According to r2SCAN+rVV10, RbHIBr in Pm, #6 has a mean Rb Bader volume of 29.5 Å^3, a mean H Bader volume of 4.7 Å^3, a mean I Bader volume of 55.2 Å^3 and a mean Br Bader volume of 42.1 Å^3.